At the DFT-PBE level, CsTh$_2$Te$_6$ [Amm2] shows a density of 6.40 g cm⁻³, an energy above the convex hull of competing phases of -81 meV atom⁻¹, a cohesive energy of the solid of 4.21 eV/atom and a DOS at the Fermi level of 0.10 per eV per atom.
At the DFT (r2SCAN) level, Ru2FeSn [Fm-3m] shows a density of 10.58 g cm⁻³, an energy above the convex hull of competing phases of -41 meV atom⁻¹, a cohesive energy of the solid of 5.23 eV/atom and a DOS at the Fermi level of 0.47 per eV per atom.
At the r2SCAN+rVV10 level, CoRhO$_2$(OH)$_2$ [C2/m] shows a density of 5.67 g cm⁻³, an energy above the convex hull of competing phases of 44 meV atom⁻¹ and a cohesive energy of the solid of 4.49 eV/atom.
At the DFT (r2SCAN) level, Li$_2$BaSiTe$_4$ [I$\bar{4}$2m] shows a density of 4.49 g cm⁻³, an energy above the convex hull of competing phases of -25 meV atom⁻¹ and a cohesive energy of the solid of 3.43 eV/atom.